First-principles data

[DFT (PBEsol)] PdNiSe4 (palladium nickel selenide) (P2/m): calculated density = 7.317 g/cm³, mean NN distance = 2.406 Å, lattice parameter along the a axis = 4.714 Å, cell parameter along the b axis = 3.641 Å, cell parameter along the c axis = 6.360 Å, conventional unit-cell parameter β = 90.15 °
[r2SCAN meta-GGA] ordered Al0.5Ga0.5N (P-4m2), periodic 3/3 multilayer: calculated density = 4.753 g/cm³, mean NN distance = 1.914 Å, lattice parameter along the a axis = 3.137 Å, cell parameter along the c axis = 13.28 Å, average distance from Al to its 4 nearest neighbors = 1.898 Å, average distance from Ga to its 4 nearest neighbors = 1.942 Å
[r2SCAN meta-GGA] MgCdSi2P4 (I-4): calculated density = 3.125 g/cm³, mean NN distance = 2.329 Å, lattice parameter along the a axis = 5.702 Å, cell parameter along the c axis = 10.36 Å, average distance from P to its 4 nearest neighbors = 2.405 Å
[DFT (PBEsol)] NiAs-type iron telluride: calculated density = 8.810 g/cm³, mean NN distance = 2.555 Å, lattice parameter along the a axis = 4.009 Å, cell parameter along the c axis = 4.967 Å, average distance from Fe to its 8 nearest neighbors = 2.591 Å; vs lab value: a = 3.8, c = 5.65 Å (NiAs type, composition may deviate from nominal); FeTe (tetragonal, P4/nmm): density 6.8 g/cm³ (298 K)
[DFT-LDA] Pb2Sn2SeSTe2 (P4/mmm), 2 + 2 superlattice: calculated density = 7.349 g/cm³, mean NN distance = 3.028 Å, lattice parameter along the a axis = 4.337 Å, cell parameter along the c axis = 24.46 Å, average distance from Se to its 6 nearest neighbors = 3.088 Å, average distance from S to its 6 nearest neighbors = 3.039 Å
[DFT (PBE)] Zr2HfTaGe4 (zirconium hafnium tantalum germanide) (Pmmm), periodic 2/2 multilayer: calculated density = 9.263 g/cm³, mean NN distance = 2.729 Å, lattice parameter along the a axis = 3.889 Å, cell parameter along the b axis = 4.991 Å, cell parameter along the c axis = 15.38 Å, average distance from Ta to its 4 nearest neighbors = 2.710 Å
[r2SCAN meta-GGA] BaPbHfSnO6 (P4mm), 1 + 1 superlattice: calculated density = 8.719 g/cm³, mean NN distance = 2.203 Å, lattice parameter along the a axis = 4.135 Å, cell parameter along the c axis = 8.218 Å, average distance from Sn to its 6 nearest neighbors = 2.058 Å, average distance from Hf to its 6 nearest neighbors = 2.070 Å
[DFT (PBEsol)] Pb2Sn2S2TeSe (Pc), periodic 2/2 multilayer: calculated density = 7.069 g/cm³, mean NN distance = 2.902 Å, lattice parameter along the a axis = 7.344 Å, cell parameter along the b axis = 8.499 Å, cell parameter along the c axis = 7.365 Å, conventional unit-cell parameter β = 109.5 °
[r2SCAN meta-GGA] Nb2TiCN2 (Pm): calculated density = 6.675 g/cm³, mean NN distance = 2.091 Å, lattice parameter along the a axis = 5.124 Å, cell parameter along the b axis = 2.892 Å, cell parameter along the c axis = 5.260 Å, conventional unit-cell parameter β = 119.1 °
[DFT (PBEsol)] Mg2LiAu (R-3m), 4 + 4 superlattice: calculated density = 5.822 g/cm³, mean NN distance = 2.783 Å, lattice parameter along the a axis = 4.649 Å, cell parameter along the c axis = 46.18 Å, average distance from Li to its 8 nearest neighbors = 2.893 Å, average distance from Au to its 8 nearest neighbors = 2.831 Å
[DFT (PBEsol)] tetragonal tungsten disilicide (I4/mmm): calculated density = 9.905 g/cm³, mean NN distance = 2.600 Å, lattice parameter along the a axis = 3.206 Å, cell parameter along the c axis = 7.829 Å, average distance from W to its 10 nearest neighbors = 2.613 Å; vs lab value: density 9.87 g/cm³ (tetragonal, theoretical density), a = 3.211 Å (tetragonal)
[DFT (PBE)] Ir2Cu3Ni3 (P2/m), 1 + 1 superlattice: calculated density = 12.54 g/cm³, mean NN distance = 2.521 Å, lattice parameter along the a axis = 4.573 Å, cell parameter along the b axis = 2.627 Å, cell parameter along the c axis = 8.406 Å, conventional unit-cell parameter β = 99.90 °
[DFT (PBEsol)] H2Cd2O2BrCl (P3m1), periodic 3/3 multilayer: calculated density = 5.049 g/cm³, mean NN distance = 1.739 Å, lattice parameter along the a axis = 3.697 Å, cell parameter along the c axis = 31.19 Å, average distance from Cl to its 6 nearest neighbors = 2.694 Å, average distance from Br to its 6 nearest neighbors = 2.786 Å
[DFT (PBEsol)] SnGeSi2O8 (Pm), 1 + 1 superlattice: calculated density = 5.617 g/cm³, mean NN distance = 1.832 Å, lattice parameter along the a axis = 4.356 Å, cell parameter along the b axis = 2.867 Å, cell parameter along the c axis = 8.890 Å, conventional unit-cell parameter β = 90.07 °
[r2SCAN meta-GGA] ordered Al0.5Ga0.5Sb (C222): calculated density = 6.012 g/cm³, mean NN distance = 2.813 Å, lattice parameter along the a axis = 3.187 Å, cell parameter along the b axis = 7.671 Å, cell parameter along the c axis = 7.687 Å, average distance from Al to its 6 nearest neighbors = 2.926 Å
[DFT-LDA] ScGaO3 (scandium gallium oxide) (P6_3/mmc): calculated density = 5.050 g/cm³, mean NN distance = 1.950 Å, lattice parameter along the a axis = 3.261 Å, cell parameter along the c axis = 11.62 Å, average distance from Sc to its 6 nearest neighbors = 2.118 Å
[DFT (PBE)] zirconium carbide (P6_3mc): calculated density = 5.594 g/cm³, mean NN distance = 2.224 Å, lattice parameter along the a axis = 3.850 Å, cell parameter along the c axis = 9.548 Å, average distance from Zr to its 4 nearest neighbors = 2.234 Å; vs lab value: ZrC (Fm-3m): density 6.7 g/cm³ (ceramic, bulk density)
[DFT (PBE)] YScIn intermetallic (P3m1), periodic 2/2 multilayer: calculated density = 5.337 g/cm³, mean NN distance = 3.072 Å, lattice parameter along the a axis = 5.223 Å, cell parameter along the c axis = 6.550 Å, average distance from Sc to its 11 nearest neighbors = 3.324 Å, average distance from Y to its 11 nearest neighbors = 3.355 Å
[DFT (PBE)] Sr2ZrSnO6 (strontium zirconium tin oxide) (P4/mmm): calculated density = 5.622 g/cm³, mean NN distance = 2.236 Å, lattice parameter along the a axis = 5.844 Å, cell parameter along the c axis = 4.162 Å, average distance from Sr to its 12 nearest neighbors = 2.929 Å
[DFT (PBEsol)] Y2PtAuZn2 intermetallic (P4mm), periodic 1/1 multilayer: calculated density = 10.17 g/cm³, mean NN distance = 2.825 Å, average distance from Pt to its 14 nearest neighbors = 3.092 Å, average distance from Au to its 14 nearest neighbors = 3.128 Å
[DFT (PBEsol)] ZnCdHg2S4 (zinc cadmium mercury sulfide) (Pm), periodic 3/3 multilayer: calculated density = 6.213 g/cm³, mean NN distance = 2.443 Å, lattice parameter along the a axis = 7.040 Å, cell parameter along the b axis = 4.044 Å, cell parameter along the c axis = 19.92 Å, conventional unit-cell parameter β = 90.01 °
[DFT (PBE)] Al3Ga3As2Sb4 (Pm), 1 + 1 superlattice: calculated density = 4.584 g/cm³, mean NN distance = 2.587 Å, lattice parameter along the a axis = 7.429 Å, cell parameter along the b axis = 4.298 Å, cell parameter along the c axis = 10.52 Å, conventional unit-cell parameter β = 90.09 °
[DFT (PBEsol)] InGaAsBi (Pmm2): calculated density = 6.533 g/cm³, mean NN distance = 2.614 Å, lattice parameter along the a axis = 4.339 Å, cell parameter along the b axis = 4.391 Å, cell parameter along the c axis = 6.251 Å, average distance from Ga to its 4 nearest neighbors = 2.626 Å
[DFT (PBEsol)] Co2AgCuSn4 intermetallic (P2/m): calculated density = 8.705 g/cm³, mean NN distance = 2.560 Å, lattice parameter along the a axis = 5.195 Å, cell parameter along the b axis = 4.017 Å, cell parameter along the c axis = 6.984 Å, conventional unit-cell parameter β = 90.06 °